formula & symmetry & case & method & remark & typical distance from Si to the nearest Si [Å] & typical distance from Si to the nearest Pd [Å] & typical distance from Pd to the nearest Pd [Å] \\
\hline
Pd2Si & P-62m & randomly placed Pd vacancies, 12.2 per 100 lattice sites, or 18% of the Pd sites & PBEsol & a cell changed shape, which a film might not allow & 3.09 & 2.38 & 2.76 \\